When magnesium tellurite (MgTeO₃) (Pbca) is calculated with Meep, on r2SCAN with the gap of HSE06, the wire-grid extinction ratio at 248 nm is 1.1 dB and the wire-grid transmittance at 248 nm is 96 %. We ran Meep, on r2SCAN on Ca₂Rh₃Bi₅ (Cmc2₁) and found that its wire-grid extinction ratio at 248 nm is 27.5 dB and its wire-grid transmittance at 248 nm is 47 %. When SrFeIrO₆ (P312) is calculated with Meep, on r2SCAN with the gap of HSE06, the wire-grid extinction ratio at 248 nm is 12.2 dB and the wire-grid transmittance at 248 nm is 49 %. When tetragonal diiron boride (I4/mcm) is calculated with Meep, on r2SCAN, the wire-grid extinction ratio at 248 nm is 27.4 dB and the wire-grid transmittance at 248 nm is 45 %. We ran Meep, on r2SCAN on PuNi₂Ge₂ (I4/mmm) and found that its wire-grid extinction ratio at 248 nm is 37.4 dB and its wire-grid transmittance at 248 nm is 43 %. We ran Meep, on r2SCAN on 1T-titanium diselenide and found that its wire-grid extinction ratio at 248 nm is 25.0 dB and its wire-grid transmittance at 248 nm is 46 %. When Ni₂MnIrO₈ (Cmmm) is calculated with Meep, on r2SCAN, the wire-grid extinction ratio at 248 nm is 22.8 dB and the wire-grid transmittance at 248 nm is 45 %. We ran Meep, on r2SCAN+rVV10 on Ca₃Ir₂Sn₂ (Pbcm) and found that its wire-grid extinction ratio at 248 nm is 20.3 dB and its wire-grid transmittance at 248 nm is 43 %. We ran Meep, on r2SCAN with the gap of HSE06 on NiTi₂O₅ (Cmcm) and found that its wire-grid extinction ratio at 248 nm is 16.0 dB and its wire-grid transmittance at 248 nm is 58 %. We ran Meep, on r2SCAN on Ag₆VF₁₂ (R3̄) and found that its wire-grid extinction ratio at 248 nm is 5.8 dB and its wire-grid transmittance at 248 nm is 63 %. We ran Meep, on r2SCAN on Ba₃Ru₂O₇ (I4/mmm) and found that its wire-grid extinction ratio at 248 nm is 16.3 dB and its wire-grid transmittance at 248 nm is 58 %. We ran Meep, on r2SCAN+U with the gap of HSE06 on α-VO(SO4) (P4/n) and found that its wire-grid extinction ratio at 248 nm is 0.5 dB and its wire-grid transmittance at 248 nm is 98 %. When V2Al (I4/mmm) is calculated with Meep, on r2SCAN, the wire-grid extinction ratio at 248 nm is 24.9 dB and the wire-grid transmittance at 248 nm is 49 %. When IrIn5 (Pmma) is calculated with Meep, on r2SCAN, the wire-grid extinction ratio at 248 nm is 21.1 dB and the wire-grid transmittance at 248 nm is 50 %. We ran Meep, on r2SCAN on Sr3PrMn2O8 (Amm2) and found that its wire-grid extinction ratio at 248 nm is 15.8 dB and its wire-grid transmittance at 248 nm is 56 %. We ran Meep, on r2SCAN+U with the gap of HSE06 on manganese titanate-I and found that its wire-grid extinction ratio at 248 nm is 9.9 dB and its wire-grid transmittance at 248 nm is 69 %.